Computed values

Task: estimate the transition-state theory on optB88-vdW//r2SCAN+rVV10 result for the reaction SiMe3(NMe2) → C5H14NSi* + H* (by C-H scission, on the surface's metal atoms; SiMe3(NMe2) = (dimethylamino)trimethylsilane) on (110) face of tungsten with a half monolayer of atomic oxygen adsorbed in threefold hollow positions (2×1 periodicity) (1.13 nm² cell, gas at 10 Pa) (remark: r2SCAN+rVV10 missed its lab check on sticking probabilities; a lower path may exist).
Answer: Arrhenius activation energy referenced to the adsorbed state at 250 °C 0.27 eV, log10 k_fwd (k_fwd in s⁻¹, adsorbed reactant) at 250 °C 11.0, log10 of the backward rate constant (s⁻¹) at 250 °C 12.0 and log10 of the fraction of impinging molecules that react at 250 °C -0.1

Q: What does transition-state theory on ωB97M-V//r2SCAN+rVV10 give for the reaction Mo(NMe2)3* + H2 → MoH(NMe2)2* + HNMe2 on amorphous Al₂O₃ at a coverage of 7.2 OH/nm² after conversion of one O-H* site to O-Mo(NMe₂)₃* by Mo(NMe₂)₄ with release of HNMe₂ (1.11 nm² cell, gas at 10 Pa) (remark: not checked against measurements; a spin crossing wasn't calculated; a structure isn't fully relaxed; its electronic state is in doubt; one patch of a glass that a learned potential made; the path was followed in a higher electronic state; the precursor's own reaction is doubtful; the slab has a lower form)?
A: The Arrhenius activation energy referenced to the adsorbed state at 250 °C is 0.92 eV and the log10 k_fwd (k_fwd in s⁻¹, adsorbed reactant) at 250 °C is 2.7.

Q: What does transition-state theory on rev-vdW-DF2//r2SCAN+rVV10 give for the reaction O-H* + MoCl5 → O-MoCl4* + HCl on methylated amorphous SiO₂ with 2.8 × 10¹⁴ Si-CH₃/cm² and 1.4 × 10¹⁴ OH/cm² (SiOCH model) (1.45 nm² cell, gas at 10 Pa) (remark: this method missed its lab check on sticking probabilities; one patch of a glass that a learned potential made; the slab may have a lower form)?
A: The Arrhenius activation energy referenced to the adsorbed state at 250 °C is 0.45 eV, the log10 k_fwd (k_fwd in s⁻¹, adsorbed reactant) at 250 °C is 8.1, the log10 of the backward rate constant (s⁻¹) at 250 °C is 6.9 and the log10 of the fraction of impinging molecules that react at 250 °C is -4.2.

Q: What does transition-state theory on r2SCAN+rVV10 give for the reaction C4H10O3P* + H2O → BuPO3H2 + OH* at a full inhibitor layer of butylphosphonic acid (bound by BuPO3H2 → PC4H10O3* + ½ H2; 5.4 per nm²) on bare Cu(111) (1.48 nm² cell, gas at 10 Pa) (remark: this method missed its lab check on layers' densities and losses; includes a rearrangement of the surface; other bonds change too)?
A: The Arrhenius activation energy referenced to the adsorbed state at 250 °C is 0.67 eV, the log10 of the frequency factor for reaction of the adsorbed molecule in s⁻¹ at 250 °C is 13.5 and the log10 k_fwd (k_fwd in s⁻¹, adsorbed reactant) at 250 °C is 7.1.

Q: What does transition-state theory on rev-vdW-DF2//r2SCAN+rVV10 give for the reaction O-H* + Mo(MeCp)(CO)2(NO) → O-Mo(CO)2(NO)* + MeCpH (Mo(MeCp)(CO)2(NO) = dicarbonyl(methylcyclopentadienyl)(nitrosyl)molybdenum) on β-Si3N4(0001) with 6.0 OH and 6.0 NH per nm² (1.50 nm² cell, gas at 10 Pa) (remark: this method missed its lab check on sticking probabilities; a higher saddle may lie on the way; an unconfirmed saddle; the slab has a lower form)?
A: The Arrhenius activation energy referenced to the adsorbed state at 250 °C is 1.44 eV, the log10 k_fwd (k_fwd in s⁻¹, adsorbed reactant) at 250 °C is -1.7 and the log10 of the fraction of impinging molecules that react at 250 °C is -14.4.

Q: What does transition-state theory on rev-vdW-DF2//r2SCAN+rVV10 give for the reaction O-H* + Ru(EtCp)2 → O-Ru(EtCp)* + EtCpH (Ru(EtCp)2 = bis(ethylcyclopentadienyl)ruthenium) at a full inhibitor layer of 3-hexyne (bound by hexyne + H* → C6H11*; 3.0 per nm²), less one molecule per cell, on hydroxylated monoclinic ZrO2(-111), with 4.5 bridging OH per nm² (1.33 nm² cell, gas at 10 Pa) (remark: not checked against measurements; the reference layer relaxed to a lower form; with estimated vibrations)?
A: The Arrhenius activation energy referenced to the adsorbed state at 250 °C is 1.96 eV, the log10 k_fwd (k_fwd in s⁻¹, adsorbed reactant) at 250 °C is -6.4, the log10 of the backward rate constant (s⁻¹) at 250 °C is 12.7, the Arrhenius activation energy for product desorption into the gas phase at 250 °C is 0.90 eV, the base-10 logarithm of the product desorption rate constant in s⁻¹ at 250 °C is 11.3 and the log10 of the fraction of impinging molecules that react at 250 °C is -21.1.

Q: What does transition-state theory on r2SCAN+rVV10 give for the reaction [C2H2N3]H* + HfCp(NMe2)3 → [C2H2N3]Hf(C5H5)(NMe2)2* + HNMe2 (HfCp(NMe2)3 = (cyclopentadienyl)tris(dimethylamido)hafnium) at a full inhibitor layer of 1,2,4-triazole (bound by triazole → C2H3N3*; 3.8 per nm²), less one molecule per cell, on bare Ru(0001) (1.57 nm² cell, gas at 10 Pa) (remark: not checked against measurements; an unconfirmed saddle; with estimated vibrations)?
A: The Arrhenius activation energy referenced to the adsorbed state at 250 °C is 0.01 eV, the log10 of the frequency factor for reaction of the adsorbed molecule in s⁻¹ at 250 °C is 8.4, the log10 k_fwd (k_fwd in s⁻¹, adsorbed reactant) at 250 °C is 8.2, the log10 of the backward rate constant (s⁻¹) at 250 °C is 6.6 and the log10 of the fraction of impinging molecules that react at 250 °C is -0.2.

Task: estimate the transition-state theory on optB88-vdW//r2SCAN+rVV10 result for the reaction C3H9OSi* + H2O → C3H10OSi + OH* at a full inhibitor layer of methoxytrimethylsilane (bound by SiMe3(OMe) + H* → SiC3H9* + CH4O; 2.5 per nm²) on amorphous HfO₂ with 6.7 OH/nm² (1.19 nm² cell, gas at 10 Pa) (remark: r2SCAN+rVV10 missed its lab check on layers' densities and losses; one patch of a glass that a learned potential made).
Answer: Arrhenius activation energy referenced to the adsorbed state at 250 °C 0.96 eV, log10 k_fwd (k_fwd in s⁻¹, adsorbed reactant) at 250 °C 3.1, log10 of the backward rate constant (s⁻¹) at 250 °C 9.4, Arrhenius activation energy for product desorption into the gas phase at 250 °C 0.64 eV, base-10 logarithm of the product desorption rate constant in s⁻¹ at 250 °C 11.0 and log10 of the fraction of impinging molecules that react at 250 °C -5.3

Q: What does transition-state theory on r2SCAN+rVV10 give for the reaction O-H* + HfCl4 → O-HfCl3* + HCl at a full inhibitor layer of acetic acid (bound by AcOH + OH* → C2H3O2* + H2O; 3.9 per nm²), less one molecule per cell, on amorphous Ta₂O₅ with 4.7 OH/nm² (1.27 nm² cell, gas at 10 Pa) (remark: not checked against measurements; one patch of a glass that a learned potential made; the slab has a lower form; with estimated vibrations)?
A: The Arrhenius activation energy referenced to the adsorbed state at 250 °C is 0.50 eV, the log10 of the frequency factor for reaction of the adsorbed molecule in s⁻¹ at 250 °C is 13.1, the log10 k_fwd (k_fwd in s⁻¹, adsorbed reactant) at 250 °C is 8.3 and the log10 of the fraction of impinging molecules that react at 250 °C is 0.0.

Q: What does transition-state theory on rev-vdW-DF2//r2SCAN+rVV10 give for the reaction Al(iBu)3 → Al(iBu)2* + iBu* (Al(iBu)3 = triisobutylaluminium) on clean molybdenum (110) surface (1.54 nm² cell, gas at 10 Pa) (remark: this method missed its lab check on sticking probabilities)?
A: The Arrhenius activation energy referenced to the adsorbed state at 250 °C is 0.05 eV, the log10 k_fwd (k_fwd in s⁻¹, adsorbed reactant) at 250 °C is 12.7, the log10 of the backward rate constant (s⁻¹) at 250 °C is 5.2 and the log10 of the fraction of impinging molecules that react at 250 °C is 0.0.

Task: estimate the transition-state theory on optB88-vdW//r2SCAN+rVV10 result for the reaction RuO4 → RuO3* + O* at a full inhibitor layer of butanal (bound by butanal → C4H7O* + ½ H2; 5.6 per nm²) on pristine (100) surface of TiN (1.78 nm² cell, gas at 10 Pa) (remark: not checked against measurements; a higher saddle may lie on the way; each molecule is taken to wait as the bound ion; from a constrained structure, not a true saddle; its electronic state is in doubt; the adsorbed precursor is ionized, so this holds only at about one per cell; the inhibitors move aside, over an unknown barrier; the top may be a constrained point on the way into the layer; with estimated vibrations).
Answer: Arrhenius activation energy referenced to the adsorbed state at 250 °C 0.92 eV and log10 k_fwd (k_fwd in s⁻¹, adsorbed reactant) at 250 °C 3.2